First-principles data

[MS-PBEl] ordered SnS1.5Te0.5 [Pm, monoclinic], Bi_{Sn} defect (site 2 of 4), 1 in 8: electronic DOS in a window of about ±0.4 eV centered on the Fermi energy = 0.200 states/eV per atom
[hybrid DFT (HSE06)] Y4ZnSe3 [I4/mmm], P substituting for Se (site 1 of 2), 1 in 12: electronic DOS in a window of about ±0.4 eV centered on the Fermi energy = 0.410 states/eV per atom
[r²SCAN+SOC] Sc6GeAs2Te3 [P-1, triclinic], neutral Te_{Sc} defect (next to 1 As, 2 Ge and 3 Te), 36-atom cell: electronic DOS in a window of about ±0.4 eV centered on the Fermi energy = 0.371 states/eV per atom
[DFT-LDA] 2H-tantalum diselenide [P63/mmc, hexagonal]: electronic DOS in a window of about ±0.4 eV centered on the Fermi energy = 0.666 states/eV per atom
[DFT (r2SCAN)] Sr4PtAg [P4/mmm], Hg substituting for Ag, 1 in 4: electronic DOS in a window of about ±0.4 eV centered on the Fermi energy = 0.709 states/eV per atom
[hybrid DFT (HSE06)] LiCu2Si [Fm-3m, cubic], Ag_{Cu} defect, 1 in 16: electronic DOS in a window of about ±0.4 eV centered on the Fermi energy = 0.185 states/eV per atom
[BEEF-vdW] Sb3Se4 [R-3m]: electronic DOS in a window of about ±0.4 eV centered on the Fermi energy = 0.411 states/eV per atom
[DFT-LDA] RbMnAs [P4/nmm, tetragonal], neutral As_{Mn} defect, 24-atom cell: electronic DOS in a window of about ±0.4 eV centered on the Fermi energy = 0.440 states/eV per atom, spin polarization P close to the Fermi level = -13.03 %, net spin magnetic moment per cell = 5.207 μB, maximum atom-resolved spin moment = 3.804 μB
[r²SCAN+SOC] Ta3AlC2 MAX phase: electronic DOS in a window of about ±0.4 eV centered on the Fermi energy = 0.173 states/eV per atom
[DFT (PBEsol)] RhPdGa [I4mm], Cd substituting for Pd, 1 in 9: electronic DOS in a window of about ±0.4 eV centered on the Fermi energy = 0.624 states/eV per atom
[hybrid DFT (HSE06)] NbCo2Sn [Pmma], neutral Nb vacancy (14-fold site), 32-atom cell: electronic DOS in a window of about ±0.4 eV centered on the Fermi energy = 0.151 states/eV per atom, spin polarization P close to the Fermi level = 77.68 %, net spin magnetic moment per cell = 19 μB, maximum atom-resolved spin moment = 1.512 μB
[DFT (r2SCAN)] RuCu5 [Pm, monoclinic]: electronic DOS in a window of about ±0.4 eV centered on the Fermi energy = 0.491 states/eV per atom, Voigt–Reuss–Hill shear modulus = 60.21 GPa, Hill-averaged Young's modulus = 162.9 GPa, VRH Poisson's ratio = 0.353, longitudinal sound velocity v_l (polycrystalline) = 5.218 km s⁻¹, transverse wave speed c_T in a polycrystalline solid = 2.490 km s⁻¹
[hybrid DFT (HSE06)] YCu3O4 [Pm-3n, cubic], neutral C_{i} defect, 32-atom cell: electronic DOS in a window of about ±0.4 eV centered on the Fermi energy = 0.251 states/eV per atom
[HISS] PdAu2In [P4/mmm], neutral In vacancy, 32-atom cell: electronic DOS in a window of about ±0.4 eV centered on the Fermi energy = 0.285 states/eV per atom
[hybrid DFT (HSE06)] ScMo2Al3In [Fmm2, orthorhombic]: electronic DOS in a window of about ±0.4 eV centered on the Fermi energy = 0.361 states/eV per atom, Voigt–Reuss–Hill shear modulus = 86.71 GPa, Hill-averaged Young's modulus = 216.0 GPa, Γ-point frequency of the computational cell's topmost phonon branch = 389.2 cm-1, ΔE_mix vs. I4/mmm ScMo2Al4 and I4/mmm ScMo2In4 = 19.91 meV per atom, VRH Poisson's ratio = 0.246
[SOGGA] Y3MnAl3Ge2 [P-62m], neutral Y vacancy, 27-atom cell (remark: not the ground state): electronic DOS in a window of about ±0.4 eV centered on the Fermi energy = 0.514 states/eV per atom, spin polarization P close to the Fermi level = -43.41 %, maximum atom-resolved spin moment = 2.866 μB
[DFT (r2SCAN)] Ni4AuZn3 [Pmma, orthorhombic], neutral Au_{Zn} defect (site 2 of 3), 32-atom cell: electronic DOS in a window of about ±0.4 eV centered on the Fermi energy = 0.605 states/eV per atom
[optB88-vdW] PtPd5 [C2/m]: electronic DOS in a window of about ±0.4 eV centered on the Fermi energy = 1.707 states/eV per atom
[hybrid DFT (HSE06)] WAl12 [Im-3, cubic], Cu_{Al} defect, 1 in 48: electronic DOS in a window of about ±0.4 eV centered on the Fermi energy = 0.308 states/eV per atom
[DFT (PBEsol)] ordered CaGa0.5Al0.5 [Cmcm, orthorhombic]: electronic DOS in a window of about ±0.4 eV centered on the Fermi energy = 0.627 states/eV per atom
[rSCAN] W2Mo2GeSi7 [Cm, monoclinic], neutral Va_{W} defect (next to 2 Ge and 8 Si), 36-atom cell: electronic DOS in a window of about ±0.4 eV centered on the Fermi energy = 0.124 states/eV per atom
[DFT (PBEsol)] SrYPb6 [Fm-3m, cubic]: electronic DOS in a window of about ±0.4 eV centered on the Fermi energy = 0.494 states/eV per atom, Voigt–Reuss–Hill shear modulus = 17.15 GPa, Hill-averaged Young's modulus = 46.06 GPa, Γ-point frequency of the computational cell's topmost phonon branch = 137.0 cm-1, VRH Poisson's ratio = 0.343, longitudinal sound velocity v_l (polycrystalline) = 2.650 km s⁻¹
[hybrid DFT (HSE06)] Ni2AlO4 [I41/amd, tetragonal] (remark: doubtful: the run may have ended in a false, metastable or unconverged electronic or spin state): electronic DOS in a window of about ±0.4 eV centered on the Fermi energy = 0.237 states/eV per atom, maximum atom-resolved spin moment = 1.494 μB
[hybrid DFT (HSE06)] La8Rh5Co [I-4, tetragonal], Pd_{Rh} defect (site 1 of 2), 1 in 10: electronic DOS in a window of about ±0.4 eV centered on the Fermi energy = 0.456 states/eV per atom